Computed values

Pd2S3 [Pmmn] / rev-vdW-DF2 / net moment 0.00 μB per atom